Calculated properties

crystal, symmetry, system, theory, remark, result
monoclinic hafnium zirconate (HfZrO4), Pc, 4 GPa, rVV10, doubtful, hole mass (harmonic mean over directions) 3.334 m_e
orthorhombic Ga2B2N3P, Pmm2, 2 GPa, rev-vdW-DF2, -, mean electron mass 0.39 electron masses
Ni3Sn-type lanthanum trialuminide, -, -, r²SCAN, -, volume 22.4 Å³ per atom
trigonal Hf4CNS2, P-31m, -, MACE-MPA-0 (machine-learned potential), -, energy of formation -1.48 eV per atom
tetragonal Ti2NaLaO6, P4/mmm, -, GGA-PBE, doubtful, hole mass (harmonic mean over directions) 1.276 m_e
cubic Co3Ta, Pm-3m, in the unit cell of TaRu3, GGA-PBE, -, density of states within about 0.2 eV of the Fermi level 1.021 states/eV per atom; mean Fermi velocity 1.946 10⁵ m/s; spin polarisation near the Fermi level -91.65 %; shear modulus (Hill average) 51.91 GPa; Young's modulus (Hill average) 128.7 GPa; elastic constant C11 118.5 GPa
monoclinic lanthanum yttriate (LaYO3), C2/m, -2% isotropic strain within the (001) plane, mBJ, -, calculated smallest direct gap 4.899 eV
SnCSiO6, P2, -, GGA-PBE, -, mean electron mass 0.71 electron masses
TiTa2NbO8, Cmmm, -, r²SCAN, -, density of states within about 0.4 eV of the Fermi level 0.403 states/eV per atom; spin polarisation near the Fermi level 50.24 %; largest spin moment on one atom 0.751 μB
InTe3, R3m, -, AM05, -, calculated band gap 0.00 eV
cubic BiFeV, F-43m, -, PET-OMat-S (machine-learned potential), without LO-TO splitting, top optical phonon 236 cm⁻¹
tetragonal Ga5In5PtLa2, I-4m2, -, WC, -, density of states within about 0.4 eV of the Fermi level 0.364 states/eV per atom
trigonal Ge2Ga2Te5, P-3m1, -, DFT-LDA, -, energy of formation -0.13 eV per atom
Sr2LuIn, Fm-3m, -, WC, -, density of states within about 0.2 eV of the Fermi level 0.558 states/eV per atom; mean Fermi velocity 3.673 10⁵ m/s
CdPbSSe, P3m1, -, MACE-MPA-0 (machine-learned potential), -, energy of formation -0.51 eV per atom
orthorhombic Ni2GeSi, Pmc2_1, -, r²SCAN, -, density of states within about 0.2 eV of the Fermi level 0.280 states/eV per atom